First-principles data

Q: What does HSE06 hybrid DFT give for KIF [I4/mmm, #139]?
A: The calculated band gap is 2.2 eV.

Task: estimate the HISS result for Cu3Co [P4/nmm, #129].
Answer: density of states within about 0.2 eV of the Fermi energy 0.269 states/eV per atom and spin polarization near the Fermi level -23.87 %

Task: estimate the MACE-MPA-0 (machine-learned potential) result for SnZnAg2SeTe3 [Cm, #8].
Answer: lowest ω_opt(Γ) (< 0 if imaginary) 35.52 cm-1

Task: estimate the GGA-PBEsol result for ScCa2AsO6 [Fm-3m, #225].
Answer: calculated band gap 3.7 eV

Q: What does r2SCAN meta-GGA give for Tl12Fe [Im-3, #204]?
A: The density of states within about 0.4 eV of the Fermi energy is 0.658 states/eV per atom, the spin polarization near the Fermi level is -30.39 % and the maximum atom-resolved spin moment is 3.282 Bohr magnetons.

Q: What does rev-vdW-DF2 give for oxygen difluoride [Fm-3m, #225]?
A: The density of states within about 0.2 eV of the Fermi energy is 2.039 states/eV per atom, the average v_F is 1.238 10⁵ m/s and the relative total energy (Pnma phase taken as zero) is 1203 meV per atom.

Task: estimate the r2SCAN+rVV10 result for SrPbPBr [R3m, #160] (uniaxial strain ε = +1% along [1-100]).
Answer: conduction-band effective mass 0.27 m_e

Task: estimate the MS2 result for Sc6C [P-31m, #162].
Answer: calculated band gap 0.0 eV